DFT results

a tetragonal Cu2 Nb1 Ti1(110) slab (P4mm, tetragonal) (d_slab = 8.8 Å) was studied in WC (remark: doubtful: it includes the strain energy of another functional's geometry), where its surface energy γ equals 2.10 J/m2.
Within DFT-PBE, a tetragonal Au1 Cu1 Ti2(110) slab (P4mm, tetragonal) (d_slab = 9.0 Å) is found to have a work function φ of 4.42 eV.